First-principles data

r2SCAN with semicore states predicts that an O atom (bonded to 2 Ga and 1 Zn at 1.88 to 1.97 Å) in low-density amorphous InGaZnO4 (5.53 g/cm³) (no defects, quench #4) (remark: such values missed their lab check; a learned potential made the glass) has a ¹⁷O quadrupolar coupling constant C_Q of 5.37 MHz.